{"compound": "TiMnFeSn", "space_group": "F-43m", "method": "r2SCAN", "mean Bader charge (Ti) [e]": 1.07, "mean Bader charge (Mn) [e]": -0.04, "mean Bader charge (Fe) [e]": -0.38, "mean Bader charge (Sn) [e]": -0.65}
{"compound": "Ba2CrTiSe6", "space_group": "P-3m1", "method": "r²SCAN+rVV10", "mean Bader charge (Ba) [e]": 1.51, "mean Bader charge (Cr) [e]": 1.20, "mean Bader charge (Ti) [e]": 1.71, "mean Bader charge (Se) [e]": -0.99}